DFT results

At the DFT (r2SCAN) level, La4Au3Ge (Pmm2, No. 25) shows a shear modulus of 18 GPa and a modulus of elasticity in tension of 50 GPa.